- SrYAg2 (P4/mmm): GGA-PBEsol c33 80.83 GPa, c44 22.21 GPa, ħω_p (directional average) 4.683 eV, in-plane Drude plasma frequency 4.876 eV, Drude plasma frequency for light polarized along c 4.270 eV, mean ρ0 × λ over crystal directions 11.72 10⁻¹⁶ Ω m²